DFT results

We ran r2SCAN+U on Sr5Fe4O10 [I4/mmm] and found that its theoretical band gap is 1.1 eV.
When Sc2Ni3Ge [P63/mmc] is calculated with DFT-r2SCAN, the theoretical band gap is 0.0 eV.
When YTi2C2 [P-3m1] is calculated with DFT-r2SCAN, the theoretical band gap is 0.0 eV.
We ran DFT-HSE06 on wurtzite BP [P63mc] and found that its theoretical band gap is 1.7 eV. Experiment gives BP (phase not stated) a band gap of 2.1 eV (indirect, approximate).
When LiGa3 [Pm-3m] is calculated with DFT-r2SCAN, the theoretical band gap is 0.0 eV.
When NaH2BS3O12 [C2] is calculated with DFT-HSE06, the theoretical band gap is 8.1 eV.
When KNiIO6 (potassium nickel(IV) periodate) [P312] is calculated with DFT-HSE06, the theoretical band gap is 3.3 eV.
When CuGaBr4 [P-42c] is calculated with DFT-HSE06, the theoretical band gap is 3.0 eV.
We ran DFT-r2SCAN on Cs2PtI4 [P4/mmm] and found that its theoretical band gap is 1.7 eV.
When Na4CuF5 [R-3m] is calculated with DFT-HSE06, the theoretical band gap is 3.9 eV.
We ran DFT-HSE06 on Cu3PtTe2I3 [P-3m1] and found that its theoretical band gap is 0.6 eV.
When PdAs2O6 (palladium(II) metaarsenate) [P-31m] is calculated with r2SCANh, the theoretical band gap is 3.2 eV.